Simulation summary

compound	space group	functional	remark	result
CdIn4P4S	#160	r2SCAN+rVV10	-	Wulff shape flatness 1; mean surface energy of the equilibrium morphology 0.80 J/m2
rhombohedral tricalcium silicate	-	r2SCAN+rVV10	with most of the surface rearranged	Wulff shape flatness 1.017
MnP-type cobalt arsenide	-	DFT-r2SCAN	-	Wulff shape flatness 1.03; proportion of the equilibrium particle surface occupied by the dominant facet type 37 %; mean surface energy of the equilibrium morphology 1.05 J/m2; formation energy of a 5 nm nanoparticle -0.075 eV/atom
Ba3CrO6	#36	DFT-r2SCAN	-	Wulff shape flatness 1.14; proportion of the equilibrium particle surface occupied by the dominant facet type 58 %; mean surface energy of the equilibrium morphology 0.32 J/m2
Ba3SrZn2W2O12	#160	r2SCAN+rVV10	-	Wulff shape flatness 1
CoTaTe2	#14	r2SCAN+rVV10	-	Wulff shape flatness 4.435; proportion of the equilibrium particle surface occupied by the dominant facet type 68 %; mean surface energy of the equilibrium morphology 0.43 J/m2
orthorhombic lithium copper vanadate	-	DFT-r2SCAN	-	Wulff shape flatness 1.55; proportion of the equilibrium particle surface occupied by the dominant facet type 42 %; mean surface energy of the equilibrium morphology 0.718 J/m2; formation energy of a 5 nm nanoparticle -1.966 eV/atom
Na2BaSi4	#46	DFT-r2SCAN	-	Wulff shape flatness 1.17
Aurivillius-phase strontium bismuth tantalate	#36	DFT-r2SCAN	-	Wulff shape flatness 1.03
BaSn3S4	#6	r2SCAN+rVV10	-	Wulff shape flatness 1.04
hexagonal YGaO3	#185	DFT-r2SCAN	-	Wulff shape flatness 1; mean surface energy of the equilibrium morphology 1.12 J/m2